With SG4, we obtain for the (100) facet of tetragonal BaAu₂GaAl (#119) (film thickness 6.7 Å) a work function of 3.16 eV. With LAK, we obtain for substitutional Co on the Ni site (Co_Ni) (site 3 of 3) in rhombohedral Ba₆Ni₅O₁₅ (#155) (on 1 of 5 sublattice sites) (remark: doubtful: the moment doesn't fit the electron count, so bands are partly filled on this k-mesh) a net spin moment of the cell of 5.95 μB and a largest spin moment on one atom of 2.729 μB. With r2SCAN+D4, we obtain for RbBr (R3m) a calculated band gap of 4.78 eV. Experimentally, RbBr (rocksalt, Fm-3m) has a band gap of 7.4 eV. Calculations on the (100) facet of tetragonal CaNiO₃ (#140) (film thickness 5.0 Å) with CHGNet 0.3.0 (machine-learned potential) yield a surface energy of 0.65 J/m2.